First-principles data

formula & case & method & remark & initial-state Sr 3d core-level binding-energy shift relative to the perfect crystal, averaged over 2 atoms 2.9 Å from the defect center [eV] & initial-state ΔBE(Ti 2p) vs. defect-free crystal (single atom at r = 3.3 Å from defect center) [eV] & initial-state Ti 2p core-level binding-energy shift relative to the perfect crystal, averaged over 2 atoms 3.9 Å from the defect center [eV] & initial-state Sr 3d core-level binding-energy shift relative to the perfect crystal, averaged over 2 atoms 4.1 Å from the defect center [eV] & initial-state ΔBE(Ti 2p) vs. defect-free crystal (single atom at r = 4.3 Å from defect center) [eV] \\
\hline
tetragonal strontium titanate & hydrogen interstitial neighboring magnesium at the titanium position, charge state -1 & r²SCAN & such values missed their lab check, which had only other elements & 0.01 & -0.13 & -0.28 & 0.04 & -0.27 \\